{"compound": "GaTlBr2F2", "space_group": "P4/mmm", "system": "temperature: 300", "method": "DFT-r2SCAN", "lattice thermal conductivity along the most conductive direction at 300 K (BTE, r2SCAN) [W/(m K)]": 1.97, "lowest directional κL at 300 K (r2SCAN, phonon BTE) [W/(m K)]": 0.70, "κph anisotropy ratio (max/min, 300 K, r2SCAN-BTE)": 2.81, "lattice contribution to the thermal conductivity at 300 K (directional average, single isotope per element, r2SCAN + BTE) [W/(m K)]": 1.55, "mode-averaged phonon linewidth normalized by frequency at 300 K with the r2SCAN meta-GGA [%]": 7.9, "r2SCAN coherence fraction κC/(κP + κC) at 300 K [%]": 12}
{"compound": "sphalerite ZnSe", "experiment": "linear thermal expansion coefficient 7.6 10⁻⁶/K (300 K), Grüneisen parameter 0.75 (high-temperature value, thermal expansion)", "method": "PBEsol, quasi-harmonic to first order", "orientationally averaged linear TEC α at T = 300 K (GGA-PBEsol) [10⁻⁶/K]": 7.4, "DFT-PBEsol average linear TEC in the range 300–1000 K [10⁻⁶/K]": 8.0, "average Grüneisen parameter at 300 K (PBEsol)": 0.82, "αV BT (300 K, PBEsol) [MPa/K]": 1.43}
{"compound": "GaPd2Y", "space_group": "Fm-3m", "method": "DFT-r2SCAN", "average volume per atom [Å^3/atom]": 17.8}
{"compound": "Cd3Se2Br2", "space_group": "P-4m2", "method": "r2SCAN+rVV10", "average volume per atom [Å^3/atom]": 30.3}
{"compound": "BiTl2F5", "space_group": "Fmm2", "method": "DFT-HSE06", "calculated direct gap Eg^dir [eV]": 4.68}
{"compound": "Ir5TiMg2B2", "space_group": "P4/mbm", "method": "DFT-r2SCAN", "formation energy from the elements [eV per atom]": -0.66}
{"compound": "Pb3O5C", "space_group": "Pnma", "experiment": "formation enthalpy -1142 kJ/mol, or -1.315 eV/atom (298 K)", "method": "r2SCAN+rVV10", "formation energy from the elements [eV per atom]": -1.42}
{"compound": "OsTeS", "space_group": "Pmn21", "method": "r2SCAN, of the electrons alone", "real part of the refractive index": 3.953, "refractive index anisotropy (Δn)": 0.259}
{"compound": "Ag2Li3B2", "space_group": "R-3m", "method": "r2SCAN+rVV10", "calculated density [g/cm3]": 4.75, "cohesive energy Ec [eV per atom]": 3.53, "DOS(EF) [per eV per atom]": 0.227}
{"compound": "BePt2Sr2", "space_group": "Immm", "method": "DFT-PBEsol", "300 K nanowire resistivity for a square cross section 8 nm on a side [μΩ·cm]": 19.1}
{"compound": "CuTi2", "space_group": "I4/mmm", "method": "DFT-r2SCAN", "calculated density [g/cm3]": 5.80, "decomposition energy (negative if stable) [meV per atom]": -21, "cohesive energy Ec [eV per atom]": 4.54, "DOS(EF) [per eV per atom]": 0.45}
{"compound": "HfCu2Be3", "space_group": "P6/mmm", "method": "DFT-r2SCAN", "average volume per atom [Å^3/atom]": 11.5}